Computed values

[PBEsol] Zn4PbSSe4 (space group I-4m2) (remark: without LO-TO splitting): top zone-centre optical mode = 288 cm^-1
[PBEsol] K2TeI2Br2 (space group P42/mnm): calculated Eg = 1.5 eV
[HISS] Co2TiZr2Si3 (space group Cmc21), -1% (001) biaxial strain: density of electronic states g(E) within roughly 0.4 eV on either side of the Fermi level = 0.429 states/eV per atom, strain energy = 3.788 meV atom⁻¹, average in-plane normal stress (+ tensile, − compressive) = -4.344 GPa
[CAM-B3LYP] CaSrNaKCl6 (space group R3), at the lattice parameters of KNaSrCaBr6: calculated min. direct gap = 9.032 eV